Calculated properties

crystal	system	functional	remark	free-surface segregation energy from a substitutional site in bulk TiSi2 (negative if bound), solute on the TiSi2 fracture surface [eV]
Mn replacing Ti at the bcc Ta(110)/C54 TiSi2(001) coincidence interface	one solute atom per 1.18 nm², matched at 6:15 surface cells, rotated by 10.7°, Ta strained by 1.6% and 0.2%, with a the shortest axis and c the longest	r²SCAN	not checked against measurements; an idealized interface, with no sites tried inside the Ta; the conductor would break within itself first	-1.05